amorphous InGaZnO4 of low density (5.53 g/cm³), O atom (bonded to 3 In and 1 Zn; to 3 In without the defect; 3.51 Å from the defect) at interstitial H (charge +1; as a hydroxyl; nearest metals Zn at 2.6 Å, In at 2.7 Å, In at 2.8 Å, Ga at 3.2 Å and Ga at 3.2 Å)
functional: LAK on r²SCAN geometries
remark: such values missed their lab check; a learned potential made the glass; includes a lasting rearrangement of the glass
¹⁷O C_Q: 1.85 MHz